{"compound": "PbSiSe3", "space_group": "R3m", "method": "rev-vdW-DF2", "lattice parameter along the a axis [Å]": 3.663, "c-axis lattice parameter [Å]": 32.63, "ρ [g cm⁻³]": 6.204, "avg. NN distance rNN [Å]": 2.634, "min. Se–1NN distance [Å]": 2.535, "longest Se–X distance (X = first-shell neighbor) [Å]": 2.773}